First-principles data

When an O atom (bonded to 1 Ga and 2 Zn; 2.99 Å from the defect) at an O vacancy holding one H (charge +1; as H on metal; the missing O was bonded to 1 In, 1 Ga and 1 Zn; nearest metals Ga at 1.5 Å, Zn at 2.4 Å, In at 3.3 Å, Zn at 3.4 Å and Zn at 3.4 Å) in amorphous InGaZnO4 with a low mass density of 5.24 g cm⁻³ is calculated with r²SCAN (remark: such values missed their lab check; a learned potential made the glass), the C_Q(¹⁷O) is 4.77 MHz and the ηQ is 0.37.